Computed values

Calculations on K3LiAuO4 (C2/c) with r2SCAN yield an absolute value of the spin moment μ_S at the Au site (SOC included) of 0.14 Bohr magnetons, an absolute value of the spin moment μ_S at the O site (SOC included) of 0.15 Bohr magnetons and a total m_s (with SOC) of 0.83 μB per formula unit.
Calculations on Cu2PuCl8 (P-1) with r²SCAN+U+rVV10 yield an absolute value of the spin moment μ_S at the Cu site (SOC included) of 0.57 Bohr magnetons, an absolute value of the spin moment μ_S at the Pu site (SOC included) of 3.61 Bohr magnetons and a total m_s (with SOC) of 1.86 μB per formula unit.
With r2SCAN, we obtain for K3CmSi2O7 (P63/mmc) a magnitude of the Cm spin magnetic moment with spin-orbit coupling of 6.22 Bohr magnetons and a total m_s (with SOC) of 6.83 μB per formula unit.
Calculations on LiPtCl4 (C2/c) with r²SCAN+rVV10 yield an absolute value of the spin moment μ_S at the Pt site (SOC included) of 0.50 Bohr magnetons.
Calculations on Ba4InTe5 (I4) with r²SCAN+rVV10 yield an absolute value of the spin moment μ_S at the In site (SOC included) of 0.19 Bohr magnetons.
Calculations on NiGa2Te4 (P1) with r²SCAN+rVV10 yield an absolute value of the spin moment μ_S at the Ni site (SOC included) of 1.11 Bohr magnetons.
With r²SCAN+rVV10, we obtain for SnTc2F8 (C2/m) an absolute value of the spin moment μ_S at the Tc site (SOC included) of 0.93 Bohr magnetons.
Calculations on Rb3CrNp3Se8 (R-3m) with r²SCAN+rVV10 yield an absolute value of the spin moment μ_S at the Cr site (SOC included) of 3.21 Bohr magnetons, an absolute value of the spin moment μ_S at the Np site (SOC included) of 3.34 Bohr magnetons and a total m_s (with SOC) of 13.61 μB per formula unit.
Calculations on Ag2FeSn3Se8 (R-3m) with r2SCAN yield an absolute value of the spin moment μ_S at the Fe site (SOC included) of 3.60 Bohr magnetons.
With r2SCAN, we obtain for CoRuSb4 (P2/m) an absolute value of the spin moment μ_S at the Co site (SOC included) of 0.24 Bohr magnetons.
Calculations on HfNbTe4 (P-3m1) with r²SCAN+rVV10 yield an absolute value of the spin moment μ_S at the Nb site (SOC included) of 0.50 Bohr magnetons and a total m_s (with SOC) of 0.61 μB per formula unit.
With r2SCAN, we obtain for CsPt4O8 (R-3m) an absolute value of the spin moment μ_S at the Pt site (SOC included) of 0.13 Bohr magnetons and a total m_s (with SOC) of 0.98 μB per formula unit.
Calculations on CsTl2FeF6 (P21/c) with r²SCAN+U yield an absolute value of the spin moment μ_S at the Fe site (SOC included) of 4.09 Bohr magnetons.
With r²SCAN+U+rVV10, we obtain for Fe2SnCl8 (C2/m) an absolute value of the spin moment μ_S at the Fe site (SOC included) of 3.84 Bohr magnetons and an absolute value of the spin moment μ_S at the Cl site (SOC included) of 0.14 Bohr magnetons.
With r2SCAN, we obtain for WCo5 (P-62m) an absolute value of the spin moment μ_S at the W site (SOC included) of 0.36 Bohr magnetons and a total m_s (with SOC) of 6.40 μB per formula unit.
With r²SCAN+rVV10, we obtain for RbPdPuTe3 (P21/m) an absolute value of the spin moment μ_S at the Pu site (SOC included) of 4.44 Bohr magnetons.
Calculations on Na2CaNpCl8 (P2/m) with r²SCAN+rVV10 yield an absolute value of the spin moment μ_S at the Np site (SOC included) of 2.71 Bohr magnetons and a total m_s (with SOC) of 2.87 μB per formula unit.
With r²SCAN+rVV10, we obtain for K2AuCl4 (P4/mmm) an absolute value of the spin moment μ_S at the Au site (SOC included) of 0.41 Bohr magnetons.
Calculations on TlMn(CO3)2 (P-1) with r²SCAN+U yield an absolute value of the spin moment μ_S at the Mn site (SOC included) of 3.42 Bohr magnetons.
Calculations on Os2O5 (C2/c) with r2SCAN yield an absolute value of the spin moment μ_S at the Os site (SOC included) of 0.67 Bohr magnetons.
With r2SCAN, we obtain for PtAlO4 (I41md) an absolute value of the spin moment μ_S at the Pt site (SOC included) of 0.25 Bohr magnetons, an absolute value of the spin moment μ_S at the O site (SOC included) of 0.13 Bohr magnetons and a total m_s (with SOC) of 0.89 μB per formula unit.
Calculations on Pb2YbSbO6 (C2/m) with r2SCAN yield an absolute value of the spin moment μ_S at the Yb site (SOC included) of 0.86 Bohr magnetons and a total m_s (with SOC) of 0.91 μB per formula unit.
Calculations on SrNiPuO6 (C2/c) with r²SCAN+U yield an absolute value of the spin moment μ_S at the Ni site (SOC included) of 0.97 Bohr magnetons and an absolute value of the spin moment μ_S at the Pu site (SOC included) of 1.13 Bohr magnetons.
With r²SCAN+rVV10, we obtain for Cs2TlRuCl6 (Fm-3m) an absolute value of the spin moment μ_S at the Ru site (SOC included) of 0.74 Bohr magnetons and a total m_s (with SOC) of 0.99 μB per formula unit.
With r²SCAN+rVV10, we obtain for Y6CrSb2 (P-62m) an absolute value of the spin moment μ_S at the Cr site (SOC included) of 3.60 Bohr magnetons and a total m_s (with SOC) of 0.77 μB per formula unit.
With r2SCAN, we obtain for Ti6IrPd5 (Immm) an absolute value of the spin moment μ_S at the Ti site (SOC included) of 0.56 Bohr magnetons.
Calculations on Mn2IrBr8 (C2/m) with r²SCAN+U+rVV10 yield an absolute value of the spin moment μ_S at the Mn site (SOC included) of 4.46 Bohr magnetons, an absolute value of the spin moment μ_S at the Ir site (SOC included) of 0.31 Bohr magnetons and a total m_s (with SOC) of 9.12 μB per formula unit.
Calculations on AgSb2O6 (C2/m) with r2SCAN yield an absolute value of the spin moment μ_S at the Ag site (SOC included) of 0.46 Bohr magnetons.
With r²SCAN+U, we obtain for LiTlPuCl6 (P-31c) an absolute value of the spin moment μ_S at the Pu site (SOC included) of 3.69 Bohr magnetons and a total m_s (with SOC) of 3.86 μB per formula unit.
Calculations on InWO2 (C2/m) with r²SCAN+U yield an absolute value of the spin moment μ_S at the W site (SOC included) of 1.40 Bohr magnetons.
With r2SCAN, we obtain for ScTaNbO6 (P42nm) an absolute value of the spin moment μ_S at the Nb site (SOC included) of 0.43 Bohr magnetons.
With r2SCAN, we obtain for Hf6CoRh5 (Cmmm) an absolute value of the spin moment μ_S at the Co site (SOC included) of 1.63 Bohr magnetons.